Simulation summary

We ran PBEsol on r2SCAN geometries on the Hf PKA in Hf1 O2 (monoclinic baddeleyite structure, axes a < b < c, β = 99°, bonded to 7 O, 192-atom cell at 0 K, kicked about 3° off the line of one of its bonds, away from that neighbour, 16° from pointing at a bonded neighbour, 68° from the c axis, on a line that passes 0.6 Å from the O atom 2.1 Å ahead, one trajectory after a recoil of 61.6 eV) (remark: not checked against measurements) and found that its potential energy over the perfect crystal's (at the trajectory's highest frame) is 40.19 eV.
When a recoiling In atom in InGaAs2 (CuAu-ordered zinc blende structure, bonded to 4 As, 144-atom cell at 0 K, kicked along [0.59 -0.24 1], 47° from pointing at a bonded neighbour, on a line that passes 1.1 Å from the As atom 4.7 Å ahead, one trajectory after a recoil of 13.1 eV) is calculated with r2SCAN meta-GGA (remark: not checked against measurements), the potential energy over the perfect crystal's (at the trajectory's highest frame) is 10.33 eV.
We ran r2SCAN meta-GGA on the Al PKA in Al1 F3 (α-AlF3 structure, bonded to 6 F, 176-atom cell at 0 K, kicked along [-0.28 1 -0.72 -0.28], 24° from pointing at a bonded neighbour, on a line that passes 0.8 Å from the F atom 1.6 Å ahead, one trajectory after a recoil of 74 eV) (remark: not checked against measurements) and found that its potential energy over the perfect crystal's (at the trajectory's highest frame) is 47.14 eV.
When the Sb PKA in Ga1 Sb1 (space group F-43m) (bonded to 4 Ga, 144-atom cell at 0 K, kicked about 3° off [110], 33° from pointing at a bonded neighbour, on a line that passes 0.2 Å from the Sb atom 4.3 Å ahead, one trajectory after a recoil of 15.7 eV) is calculated with PBEsol on r2SCAN geometries (remark: not checked against measurements), the potential energy over the perfect crystal's (at the trajectory's highest frame) is 10.68 eV.